Simulation summary

compound & symmetry & system & functional & result \\
\hline
LuInSe2 & Cm & - & BEEF-vdW & mh* (harmonic average over directions) 0.250 m_0 \\
BaRh2GeAs & I4mm & (001) in-plane biaxial strain of +3% & HISS+SOC & volume per atom 22 Å³ per atom \\
LiO & C2/m & - & DFT-PBEsol & min. optical phonon freq. at Γ (imag. as negative) 215.9 cm⁻¹ \\
Sr2PI & P-3m1 & - & PET-OMat-S (machine-learned potential) & elastic constant C44 5.80 GPa; Poisson's ratio νH in the Hill approximation 0.297; longitudinal sound speed in the polycrystalline material 3.307 km s⁻¹; shear sound speed (polycrystalline) 1.776 km s⁻¹; Debye temperature derived from elastic moduli 179.4 K \\